compound	space group	functional	E_form [eV/atom]	experimental value
PbTh(BO3)2	R-3	r²SCAN	-2.78	-
cubic silver tungsten oxide	-	r²SCANh	-1.39	Ag2WO4 (phase not stated): formation enthalpy = -221.2 kcal/mol (298 K)